1. MnCr2Co6Ge3 (space group C2/m): GGA-PBEsol mean distance from Mn to its 14 nearest neighbours 2.626 Å, mean distance from Cr to its 14 nearest neighbours 2.624 Å